Computed values

Formula	Space group	Case	Functional	Remark	Surface energy [J/m2]	experimental value
ScIn (100) surface	#123	-	r2SCAN	-	1.29	-
RbLiO (102) surface	#62	-	r2SCAN	-	0.42	-
barium pernitride (20-3) surface	#15	-	PBEsol	-	0.58	-
pyrochlore lutetium stannate (211) surface	-	-	r2SCAN	may be polar	1.92	-
Sc4NiAu3 (111) surface	#123	treated as non-magnetic	r2SCAN	-	1.30	-
beta-boron oxide (010) surface	-	-	r2SCAN	-	0.63	B2O3 (phase not stated): mean surface energy 0.096 J/m² (solid)
Sr4Ni3C5 (100) surface	#12	treated as non-magnetic	r2SCAN	-	0.81	-
PtIn	C2/m	(11-1) surface	r2SCAN	-	1.07	-
Sc3MgCo8 (01-18) surface	#160	-	r2SCAN	-	2.10	-
MnBe3 (110) surface	#123	-	r2SCAN	-	2.69	-
tetragonal dichromium boride (110) surface	-	treated as non-magnetic	r2SCAN	-	4.12	-
CuGe2P3 (001) surface	#9	-	r2SCAN	may be polar	0.89	-
MnFeSi2 (021) surface	#4	-	r2SCAN	-	1.91	-
CaNi4As3 (102) surface	#123	treated as non-magnetic	r2SCAN	-	0.55	-
MnFe4Ga (10-2) surface	#2	-	r2SCAN	-	2.05	-
Co3Ni (30-31) surface	#194	-	r2SCAN	-	2.60	-
GaNb4Te4Se4 (01-12) surface	#160	-	r2SCAN+rVV10	-	0.50	-
CaIr2Ge2 (105) surface	#139	-	r2SCAN	-	1.25	-
Mn13Ge2 (001) surface	#2	-	r2SCAN	-	1.48	-
Ca2SF2	P-3m1	(0001) surface	r2SCAN	-	0.52	-
CaPb2Sb2 (0001) surface	#166	-	r2SCAN+rVV10	-	0.26	-
In2AlAsS3 (11-1) surface	#8	-	r2SCAN+rVV10	-	0.56	-
C14 TiZn2 (21-30) surface	-	-	PBEsol	-	1.87	-
Co3CdN	Pm-3m	(100) surface	r2SCAN	-	1.54	-